Simulation summary

4H-CSi, O_C-Al_Si complex, 4H polytype, charge 0, spin 1/2, on the hexagonal site of C and the quasi-cubic site of Si, about C1 symmetry, nucleus: Si with 4 C at 1.87 to 1.89 Å, 2.9 Å from the atom with the most spin, the 2nd highest in isotropic coupling's size of 3 such / DD-PBE0 on HSE06 geometries (remark: the isotropic part lacks core polarization) / ²⁹Si isotropic hf coupling (Axx + Ayy + Azz)/3: -29.1 MHz / axial spin-dipolar term b of the ²⁹Si A-tensor (A∥ = a_iso + 2b): -1.81 MHz
diamond cubic Si, Fe_i-Au_Si complex, charge +1, spin 1, about Cs symmetry, nucleus: Si with 3 Si at 2.34 to 2.35 Å, 1 Au at 2.48 Å and 1 Fe at 2.85 Å, 2.85 Å from the atom with the most spin / DD-PBE0 on HSE06 geometries (remark: may be spin-contaminated; the isotropic part lacks core polarization) / ²⁹Si isotropic hf coupling (Axx + Ayy + Azz)/3: 18.9 MHz / axial spin-dipolar term b of the ²⁹Si A-tensor (A∥ = a_iso + 2b): 11.0 MHz